Computed values

[r2SCAN meta-GGA] YAuSi [P63mc]: ρ = 8.41 g/cm^3, N(EF) = 0.44 per eV per atom
[r2SCAN meta-GGA] HfTc7Ga [Fmm2, #42], spin-paired calculation: ρ = 11.62 g/cm^3, energy of cohesion = 5.98 eV/atom, N(EF) = 0.942 per eV per atom
[r2SCAN meta-GGA] KSn2H [P3m1, #156]: ρ = 4.02 g/cm^3, energy of cohesion = 2.63 eV/atom
[r²SCAN+rVV10] RhAsS [Pmn21]: ρ = 6.97 g/cm^3, energy relative to the most stable decomposition products = 40 meV atom⁻¹, energy of cohesion = 4.71 eV/atom; vs lab value: RhAsS (pyrite-type derivative): density 7.22 g/cm³ (298 K, X-ray density)
[r2SCAN meta-GGA] Li3S2 [P21/c]: ρ = 1.68 g/cm^3, energy relative to the most stable decomposition products = 91 meV atom⁻¹, energy of cohesion = 3.40 eV/atom
[r²SCAN+rVV10] Bi2Te3 [C2/m]: ρ = 7.51 g/cm^3, energy relative to the most stable decomposition products = 27 meV atom⁻¹, energy of cohesion = 2.76 eV/atom; vs lab value: Bi2Te3 (R-3m): cohesive energy 2.34 eV per atom (heats of formation); Bi2Te3 (tellurobismuthite, R-3m): density 7.815 g/cm³
[r2SCAN meta-GGA] tetragonal PtO: ρ = 13.61 g/cm^3, energy relative to the most stable decomposition products = 106 meV atom⁻¹, energy of cohesion = 4.66 eV/atom, N(EF) = 0.12 per eV per atom; vs lab value: density 14.1 g/cm³ (tetragonal, 298 K)
[rev-vdW-DF2] SbTeI [Pnma]: ρ = 5.88 g/cm^3, energy relative to the most stable decomposition products = 11 meV atom⁻¹; vs lab value: density 5.96 g/cm³ (298 K, X-ray)
[vdW-DF-cx] NbMoTe [P4/nmm, #129]: ρ = 8.66 g/cm^3, N(EF) = 0.52 per eV per atom
[r2SCAN meta-GGA] NaLiBeF4 [R-3, #148]: ρ = 2.29 g/cm^3, energy relative to the most stable decomposition products = 21 meV atom⁻¹, energy of cohesion = 4.70 eV/atom
[r2SCAN meta-GGA] Mg3Pd4As4 [P-43m, #215]: ρ = 6.34 g/cm^3, energy of cohesion = 3.45 eV/atom, N(EF) = 0.576 per eV per atom
[r²SCAN+rVV10] ordered Ta0.5Nb0.5Se2S [Pm, #6]: ρ = 6.68 g/cm^3, energy relative to the most stable decomposition products = 34 meV atom⁻¹, energy of cohesion = 4.83 eV/atom, N(EF) = 0.29 per eV per atom